Simulation summary

Task: estimate the the Bethe-Salpeter equation (on r²SCAN's bands) result for barium calcium vanadium oxide (BaCaV2O7) (space group Pnma, #62).
Answer: BSE-calculated electron–hole binding energy of the lowest-lying spin-singlet exciton 1.948 eV, singlet–triplet exchange splitting of the lowest exciton 327.7 meV and energy of the first non-dark singlet exciton relative to the lowest singlet 0.000 meV